Q: What does TASK give for N replacing O, plus added H, near the interface of an amorphous HfO2 layer on amorphous InGa3Zn2O8 (2.3 Å into the a-InGa3Zn2O8 from interface 1) (remark: one site in one model; a metastable level in HSE06; the passivant doesn't stay bonded at the defect; includes a wider rearrangement of the stack; its depth differs with its charge; the same calculation in HSE06 missed its lab check)?
A: The transition level above valence band of amorphous InGa3Zn2O8 (+5/+4) is 1.36 eV and the transition level above valence band of amorphous InGa3Zn2O8 (+4/+2) is 1.19 eV.

Task: estimate the TASK result for N substituting for O near the a-Al2O3/a-InGa3Zn2O8 interface (site with 2 Ga and 1 In neighbors in amorphous InGa3Zn2O8, 1.1 Å away from interface 1) (remark: one site in one model; includes a wider rearrangement of the stack; not converged with the cell's size; the same calculation in HSE06 missed its lab check).
Answer: transition level above valence band of amorphous InGa3Zn2O8 (+3/+2) 1.32 eV and transition level above valence band of amorphous InGa3Zn2O8 (+2/-1) 1.05 eV